Simulation summary

PBEsol predicts that Si: silicon with 2 As added and 3 Si removed, structure 4e7740 has a net change in energy since the start of -0.41 eV.